Hf2TiAl (Fm-3m, No. 225)
functional: LDA
remark: doubtful
atomic volume: 18 A^3/atom

A15 V3Al
functional: mBEEF
remark: doubtful
net spin moment: 0.5 μ_B/atom